First-principles data

NiMg5 (space group P4/mmm, No. 123); PET-OMat-S (machine-learned potential); arithmetic mean of the Voigt and Reuss shear moduli: 23.39 GPa; Young's modulus (Voigt–Reuss–Hill average): 59.30 GPa; elastic stiffness coefficient c11: 76.13 GPa; elastic stiffness coefficient c12: 21.90 GPa; elastic stiffness coefficient c13: 35.15 GPa; elastic stiffness coefficient c33: 49.46 GPa
Cs2PdSe2 (space group Pbam); HSE; arithmetic mean of the Voigt and Reuss shear moduli: 10.29 GPa; Young's modulus (Voigt–Reuss–Hill average): 27.30 GPa; ν_VRH: 0.326; vL (polycrystal): 2.736 km/s; aggregate shear-wave velocity VS: 1.390 km/s; Debye temperature ΘD from the average sound velocity: 144.5 K
CdHgZn6Se8 (space group P-42m); GGA-PBEsol; arithmetic mean of the Voigt and Reuss shear moduli: 23.97 GPa; Young's modulus (Voigt–Reuss–Hill average): 63.62 GPa; elastic stiffness coefficient c11: 81.06 GPa; elastic stiffness coefficient c12: 51.47 GPa
AlPd3PtNi3 (space group C2/c, No. 15); EAM (force field); arithmetic mean of the Voigt and Reuss shear moduli: 49.81 GPa; Young's modulus (Voigt–Reuss–Hill average): 135.4 GPa; maximum phonon frequency at Γ (simulation cell): 313.1 cm^-1; mixing energy relative to Pt4Pd3Al and Ni4Pd3Al in the I4/mmm structure: -9.960 meV per atom; ν_VRH: 0.359; vL (polycrystal): 4.545 km/s
AuAlTe2 (space group I-42d); r²SCAN; arithmetic mean of the Voigt and Reuss shear moduli: 20.88 GPa; Young's modulus (Voigt–Reuss–Hill average): 55.71 GPa; elastic stiffness coefficient c11: 74.13 GPa; elastic stiffness coefficient c12: 46.48 GPa; elastic stiffness coefficient c13: 47.51 GPa; elastic stiffness coefficient c33: 72.13 GPa
Hg4S2SeTe (space group Amm2, No. 38); Stillinger-Weber (force field); arithmetic mean of the Voigt and Reuss shear moduli: 18.96 GPa; Young's modulus (Voigt–Reuss–Hill average): 51.07 GPa; maximum phonon frequency at Γ (simulation cell): 334.4 cm^-1; ν_VRH: 0.347; vL (polycrystal): 3.177 km/s; aggregate shear-wave velocity VS: 1.538 km/s
BiSnAu (space group R3, No. 146); MACE-MPA-0 (machine-learned potential); arithmetic mean of the Voigt and Reuss shear moduli: 7.61 GPa; Young's modulus (Voigt–Reuss–Hill average): 21.57 GPa; elastic stiffness coefficient c11: 50.02 GPa; elastic stiffness coefficient c12: 40.12 GPa; elastic stiffness coefficient c13: 38.84 GPa; elastic stiffness coefficient c33: 58.03 GPa
NbMgCaN3 (space group C2, No. 5); SevenNet-0 (machine-learned potential) (remark: doubtful: the cell is unstable against strain in DFT); arithmetic mean of the Voigt and Reuss shear moduli: 46.44 GPa; Young's modulus (Voigt–Reuss–Hill average): 124.5 GPa; ν_VRH: 0.340; vL (polycrystal): 7.047 km/s; aggregate shear-wave velocity VS: 3.470 km/s; Debye temperature ΘD from the average sound velocity: 477.9 K
HfZr2Ru9C3 (space group P-3m1); SevenNet-l3i5 (machine-learned potential); arithmetic mean of the Voigt and Reuss shear moduli: 75.83 GPa; Young's modulus (Voigt–Reuss–Hill average): 207.1 GPa; maximum phonon frequency at Γ (simulation cell): 499.1 cm^-1; mixing energy relative to HfRu3C and ZrRu3C in the Pm-3m structure: 0.436 meV per atom; ν_VRH: 0.366; vL (polycrystal): 5.835 km/s
InN (space group P4_2/mnm, No. 136); GGA-PBEsol; arithmetic mean of the Voigt and Reuss shear moduli: 44.71 GPa; Young's modulus (Voigt–Reuss–Hill average): 119.9 GPa; elastic stiffness coefficient c11: 159.9 GPa; elastic stiffness coefficient c12: 95.00 GPa; elastic stiffness coefficient c13: 100.6 GPa; elastic stiffness coefficient c33: 234.2 GPa
Pt2V5Ti (space group P-4m2, No. 115); MACE-MPA-0 (machine-learned potential); arithmetic mean of the Voigt and Reuss shear moduli: 82.31 GPa; Young's modulus (Voigt–Reuss–Hill average): 214.5 GPa; maximum phonon frequency at Γ (simulation cell): 272.1 cm^-1; mixing energy relative to Ti3Pt and V3Pt in the Pm-3n structure: 1.368 meV per atom; ν_VRH: 0.303; vL (polycrystal): 5.378 km/s
Ga2ZnLa2 (space group C2/m, No. 12); SevenNet-0 (machine-learned potential); arithmetic mean of the Voigt and Reuss shear moduli: 11.37 GPa; Young's modulus (Voigt–Reuss–Hill average): 31.64 GPa; ν_VRH: 0.392; vL (polycrystal): 3.187 km/s; aggregate shear-wave velocity VS: 1.345 km/s; Debye temperature ΘD from the average sound velocity: 153.8 K